Computed values

## TaAu (P4/mmm)
DFT-LDA results
D(E) averaged from about 0.2 eV below to about 0.2 eV above E_F: 0.715 states/eV per atom
mean Fermi speed: 6.067 10⁵ m/s

## TaSe₂ (tantalum diselenide) (R3̄m), +1.6% (0001) biaxial strain
OFR2 results
D(E) averaged from about 0.2 eV below to about 0.2 eV above E_F: 0.614 states/eV per atom
mean Fermi speed: 4.439 10⁵ m/s